Calculated properties

At the DFT (r2SCAN) level, Mn incorporated on the Ge sublattice in hexagonal Ti₅Ge₃ (P6₃/mcm, No. 193) (1-in-12 replacement) shows an energy of substitution of 2.62 eV.

At the PET-OMat-S (machine-learned potential) level, FeCo4PtNi6 (Immm) shows an average volume per atom of 11.4 Å^3/atom.

According to hybrid DFT (HSE06), the (11-20) surface of CaGeO3 (R-3) (10.3 Å film) has an EA of 2.43 eV.

At the MS1 level, tetragonal ScZrTiAl(100) surface (P4/nmm, No. 129) (thickness t = 8.3 Å) shows a work function Φ of 3.43 eV.

At the DFT (r2SCAN) level, Sc2ZrN2 (R-3m) shows a unit-cell parameter a of 3.236 angstrom and a c lattice constant of 23.93 angstrom.

At the HSE06+D3 level, a sheet of In4Se3S (Pm) (1 layer) shows a mean nearest-neighbor separation of 2.602 angstrom, a vertical distance between the top and bottom atoms of 5.397 angstrom, a unit-cell parameter a of 3.985 angstrom and a b-axis lattice constant of 13.80 angstrom.

At the DFT (r2SCAN) level, monoclinic ordered CaHf₀.₅Zr₀.₅Sb₂ (P2/m, No. 10) shows a DOS within ~0.4 eV of EF of 0.207 states/eV per atom.

At the r2SCAN+D3(BJ)-ATM level, CaHe2ZrF6 (Fm-3m) shows an average volume per atom of 15.5 Å^3/atom.

At the LAK level, tetragonal Rb₂PdI₆ (I4/m, No. 87) shows a theoretical minimum vertical band gap of 0.555 eV.

According to DFT (PBEsol), SrCaRu2Pb4O12 (P-1) has an average volume per atom of 13.9 Å^3/atom.

At the DFT (PBEsol) level, Rh incorporated on the Co sublattice (6-fold site) in hexagonal Sc₃Co₂In₄ (P6̄, No. 174) (1-in-6 replacement) shows a DOS within ~0.4 eV of EF of 0.586 states/eV per atom, a near-EF spin polarization of -8.56 %, a cell spin magnetic moment of 0.734 μB and a maximum atom-resolved spin moment of 0.597 μB.

At the DFT (r2SCAN) level, monoclinic ordered Hf₀.₅Zr₁.₅S₃(010) surface (C2/m, No. 12) (thickness t = 16.0 Å) shows a DOS within ~0.2 eV of EF of 0.388 states/eV per atom.

According to DFT (PBEsol), Cd incorporated on the Ga sublattice in tetragonal Mg₈Ga (I4/mmm, No. 139) (1-in-8 replacement) has an energy of substitution of 0.05 eV.

At the DFT (r2SCAN) level, a neutral Cd vacancy (site 2 of 2) in monoclinic AgCd₂GaS₂Se₂ (Pm, No. 6) (32-atom supercell, referenced to the pure elements) shows an energy of formation of 2.22 eV.

At the DFT (r2SCAN) level, C incorporated on the Sn sublattice in orthorhombic ordered Sn₀.₁₂₅Ge₀.₂₅Si₀.₆₂₅ (Amm2, No. 38) (1-in-4 replacement) shows a unit-cell parameter a of 3.905 angstrom, a b-axis lattice constant of 7.839 angstrom, a c lattice constant of 11.03 angstrom, a doped-site bond distance d_avg, averaged over the 4 nearest neighbours of 2.028 angstrom and a ΔV/V (per-atom volumes) of -5.740 %.

At the r2SCAN+SOC level, tetragonal La₂Pd₂Sn(100) surface (P4/mbm, No. 127) (thickness t = 15.6 Å) shows a DOS within ~0.2 eV of EF of 0.555 states/eV per atom.

At the PET-MAD-S 1.6 (machine-learned potential) level, SrCaAg2 (P4/mmm) shows an elastic constant C44 of 16.86 GPa, a Poisson's ratio (Voigt–Reuss–Hill average) of 0.320, a polycrystalline longitudinal elastic wave velocity vl of 3.356 km s⁻¹, a speed of sound (shear waves, polycrystal) of 1.728 km s⁻¹ and a Debye temperature ΘD from the average sound velocity of 191.8 K.

According to HISS, rhombohedral GaBiTe₂(101̄0) surface (R3̄m, No. 166) (thickness t = 5.1 Å) has an E_vac − E_VBM of 4.69 eV.

According to BEEF-vdW, monoclinic KTcO₃(001) surface (P2₁/m, No. 11) (thickness t = 6.5 Å) has an E_vac − E_VBM of 3.90 eV.

At the HISS level, cubic MgFeRhPt(110) surface (F4̄3m, No. 216) (thickness t = 6.4 Å) (remark: doubtful: the cells may be in different spin or electronic states, so their differences needn't come from the stated change) shows a magnetic moment per atom of 1.11 μB per atom.

At the hybrid DFT (HSE06) level, a neutral La vacancy (site 2 of 3) in hexagonal La₃YO₆ (P6̄m2, No. 187) (30-atom supercell, referenced to the pure elements) (remark: doubtful: it includes the strain energy of another functional's geometry) shows an energy of formation of 11.56 eV.

At the DFT (r2SCAN) level, rhombohedral CaIrGaAl (R3m, No. 160) shows a DOS within ~0.4 eV of EF of 0.382 states/eV per atom.

At the DFT (LDA) level, Mg substituting for Zn in NiZnAs (F-43m) (1 in 8) (remark: doubtful: it includes the strain energy of another functional's geometry) shows an energy of substitution of -0.56 eV.

According to DFT (r2SCAN), the (110) surface of MgTl2Cl4 (C2/m) (10.8 Å film) has an E_vac − E_VBM of 6.48 eV.